Q: What does r²SCAN+D4 give for S [Pbcn]?
A: The net magnetic moment μ is 0.00 Bohr magnetons per atom.

Task: estimate the r²SCAN result for Co5Al [P-62m].
Answer: bulk elastic modulus 203 GPa

Q: What does r²SCAN give for Sr₄Pd₃Ge [Pmm2, no. 25]?
A: The bulk elastic modulus is 38 GPa.

Task: estimate the HSE result for iron(II) pyrophosphate (Fe₂P₂O₇) [P2₁/c, no. 14].
Answer: calculated VBM–CBM gap 4.16 eV

Q: What does r²SCAN give for the (21-31) surface of TaFeB [P-62m]?
A: The specific surface energy is 3.51 J/m^2.

Q: What does r²SCAN give for Cd₂TiO₄ [P4₃22, no. 95]?
A: The volume per atom is 13.0 Å^3/atom.

Q: What does r²SCAN give for sodium orthotellurate (Na₆TeO₆) [P2₁/c, no. 14]?
A: The formation energy is -1.61 eV per atom.

Measurements on Ni0.8Mn0.2 (alloy) find an ordered moment of 0.98 μB (for Mn, 96 K, in 20 kOe field, neutron diffuse scattering) and a saturation moment per atom of 0.43 μB (96 K, at elevated temperature, not extrapolated to 0 K, magnetization).
Q: What does r²SCAN give for MnNi₄ [I4/m, no. 87]?
A: The site magnetic moment (max.) is 3.56 Bohr magnetons, the spontaneous magnetization is 1.36 T, the magnitude of the spin polarization at the Fermi level is 58 % and the E(lowest non-FM order) − E(FM) is 57 meV per magnetic atom.

Task: estimate the diffusion Monte Carlo on cohesion (with LDA's fixed nodes, against r²SCAN+rVV10) result for BaSr4O5 [R-3m].
Answer: DMC correction to E_coh -0.29 eV per atom

Q: What does r²SCAN+rVV10 give for CuP₄Se₄I [Cmce, no. 64]?
A: The volume per atom is 27.3 Å^3/atom.

Task: estimate the r²SCAN result for Ti₂Zn₂In [P4/m, no. 83].
Answer: volume per atom 16.7 Å^3/atom

Q: What does r²SCAN with spin-orbit coupling in second variation give for diiron silicide (Fe₂Si) [P-3m1, no. 164]?
A: The orbital contribution μ_L to the moment of the most magnetic atom in r²SCAN is 0.034 Bohr magnetons.